DFT results

formula	case	experimental value	functional	remark	result
ErGa₃ in contact with 6H-SiC(0001̄)	-	-	r2SCAN with HSE06 band edges	this method failed its lab check; 4f levels left out	E_c − E_F at the interface 1.86 eV; E_F − E_v at the interface 1.05 eV
orthorhombic WP₂(010) on top of rhombohedral B₆As(101̄1)	-	-	r2SCAN+rVV10 with HSE06 band edges	this method failed a lab check: a barrier's change between two metals on one substrate	E_c − E_F at the interface 1.49 eV; E_F − E_v at the interface 1.90 eV
Zn in contact with GaAs(001)	-	Zn on GaAs: Schottky barrier for electrons 0.93 eV (n-type, excimer-laser-deposited Zn at 35 mJ/cm2, ideality factor 1.1, I-V and internal photoemission), Schottky barrier for holes 0.63 eV (5e+16 carriers per cm³, p-type, contact baked at 90-120 C only, residual native oxide at interface, electrical measurements)	r2SCAN with HSE06 band edges	this method failed a lab check: a barrier's change between two contacts on one III–V crystal; this method failed a lab check: a barrier's change between two nitrides or other such compounds on Si or Ge	E_c − E_F at the interface 0.67 eV; E_F − E_v at the interface 0.55 eV
a-MgO/AlGaAs₂ interface	-	-	r2SCAN with hybrid band edges	a learned potential made the glass; this method failed its lab check	electron barrier height 0.803 eV; hole barrier height 3.122 eV
NbPtSi in contact with GaAs(001)	-	-	r2SCAN with HSE06 band edges	this method failed its lab check	E_c − E_F at the interface 0.74 eV; E_F − E_v at the interface 0.48 eV
Cd(0001) on Si2N2O(110) (sinoite structure)	-	-	r2SCAN+rVV10 with HSE06 band edges	-	E_c − E_F at the interface 3.90 eV
A15 Nb₃Te(100) on top of tetragonal Ca₄Sb₂O(001)	-	-	r2SCAN+rVV10 with HSE06 band edges	this method failed a lab check: a barrier's change between two metals on one substrate	E_c − E_F at the interface 0.45 eV; E_F − E_v at the interface 0.92 eV
tetragonal CuMnAs(001) on top of triclinic Nb₂Se₉(001)	-	-	r2SCAN+rVV10 with HSE06 band edges	this method failed a lab check: a barrier's change between two metals on one substrate	E_c − E_F at the interface 0.61 eV; E_F − E_v at the interface 0.87 eV
VRh3 on α-Ga2O3(0001)	-	-	r2SCAN with HSE06 band edges	this method failed its lab check	E_c − E_F at the interface 0.94 eV; E_F − E_v at the interface 3.68 eV
Nb4N5 on ZnS(110)	-	-	r2SCAN with HSE06 band edges	this method failed its lab check	E_c − E_F at the interface 1.42 eV; E_F − E_v at the interface 1.94 eV
ErAs in contact with BAs(110)	-	-	r2SCAN with HSE06 band edges	this method failed a lab check: a barrier's change between two contacts on one III–V crystal; this method failed a lab check: a barrier's change between two nitrides or other such compounds on Si or Ge; 4f levels left out	E_c − E_F at the interface 1.62 eV; E_F − E_v at the interface 0.14 eV
Al₂O₃(011̄2) (corundum structure) with a Cu₃Au(111) overlayer	-	-	r2SCAN+rVV10 with HSE06 band edges	-	E_c − E_F at the interface 4.14 eV
a-HfO₂/InAlAs₂ interface	-	-	r2SCAN with hybrid band edges	a learned potential made the glass; this method failed its lab check	electron barrier height 1.93 eV; hole barrier height 2.941 eV
Zr-terminated SrZrO₃(101) (orthorhombic perovskite type) with a TiN(001) overlayer	-	-	r2SCAN+rVV10 with HSE06 band edges	-	E_c − E_F at the interface 1.08 eV
Hf₂Cu in contact with CdS(0001)	-	-	r2SCAN with HSE06 band edges	this method failed its lab check	E_c − E_F at the interface -0.03 eV; E_F − E_v at the interface 2.20 eV
1L-TiS₃ contacted by IrO₂(110)	-	-	r2SCAN+rVV10 with HSE06 band edges	the sheet didn't stay whole; this method failed a lab check: a barrier's change between two contacts, against spectra	E_c − E_F at the interface 0.132 eV; E_F − E_v at the interface 0.983 eV
Fm-3m ZrB12(110) on F-43m LiAlGe(110)	-	-	r2SCAN+rVV10 with HSE06 band edges	this method failed a lab check: a barrier's change between two metals on one substrate	E_c − E_F at the interface 0.40 eV; E_F − E_v at the interface -0.08 eV
Al₂O₃(0001) (corundum structure) with a Pt(111) overlayer	-	-	r2SCAN+rVV10 with HSE06 band edges	-	E_c − E_F at the interface 6.22 eV
hexagonal Re(101̄1) on top of rhombohedral MgTiO₃(011̄2)	-	-	r2SCAN+rVV10 with HSE06 band edges	this method failed a lab check: a barrier's change between two metals on one substrate	E_c − E_F at the interface 1.48 eV; E_F − E_v at the interface 3.78 eV
V2H on 4H-SiC(0001)	-	-	r2SCAN with HSE06 band edges	this method failed its lab check	E_c − E_F at the interface 0.66 eV; E_F − E_v at the interface 2.47 eV
cubic TiRu(110) on top of monoclinic SrBiO₃(101̄)	-	-	r2SCAN+rVV10 with HSE06 band edges	this method failed a lab check: a barrier's change between two metals on one substrate	E_c − E_F at the interface -0.25 eV; E_F − E_v at the interface 1.34 eV
Sb in place of Si at the interface of PtSi(110) on Si(111)	1.3×10¹⁴ per cm²	-	HSE06	an idealized interface; the same calculation in r2SCAN failed its lab check	electron Schottky barrier height 0.46 eV; hole barrier height 0.69 eV
SrF₂(111) (fluorite type) with a Cu₃Au(111) overlayer	-	-	r2SCAN+rVV10 with HSE06 band edges	-	E_c − E_F at the interface 3.68 eV
a-Sn₀.₇La₀.₃O₁.₈₅/InAs interface	-	-	r2SCAN with hybrid band edges	a learned potential made the glass; this method failed its lab check	electron barrier height 0.763 eV; hole barrier height 2.848 eV
PdGa in contact with InAlAs₂(001)	-	-	r2SCAN with HSE06 band edges	this method failed its lab check	E_c − E_F at the interface 0.59 eV; E_F − E_v at the interface 0.77 eV
hexagonal NbN(101̄0) on top of cubic LiCl(100)	-	-	r2SCAN+rVV10 with HSE06 band edges	this method failed a lab check: a barrier's change between two metals on one substrate	E_c − E_F at the interface 5.56 eV; E_F − E_v at the interface 2.33 eV
CaMoO₄(001) (scheelite type) with an In(101) overlayer	-	-	r2SCAN+rVV10 with HSE06 band edges	-	E_c − E_F at the interface 0.51 eV
a-SiO₂/GaSb interface	-	-	r2SCAN with hybrid band edges	a learned potential made the glass; this method failed its lab check	electron barrier height 3.884 eV; hole barrier height 5.429 eV
Rh in contact with CdTe(110)	-	-	r2SCAN with HSE06 band edges	this method failed a lab check: a barrier's change between two contacts on one III–V crystal; this method failed a lab check: a barrier's change between two nitrides or other such compounds on Si or Ge	E_c − E_F at the interface 0.03 eV; E_F − E_v at the interface 1.22 eV
CrSi in contact with F-terminated diamond(111)	-	-	r2SCAN with HSE06 band edges	this method failed its lab check	E_c − E_F at the interface 0.38 eV; E_F − E_v at the interface 4.91 eV
Tm on SiGe(110)	-	-	r2SCAN with HSE06 band edges	4f levels left out	E_c − E_F at the interface 0.49 eV; E_F − E_v at the interface 0.55 eV
Li-terminated LiAlO₂(101) (γ-LiAlO2 type) with an Ag(111) overlayer	-	-	r2SCAN+rVV10 with HSE06 band edges	-	E_c − E_F at the interface 3.21 eV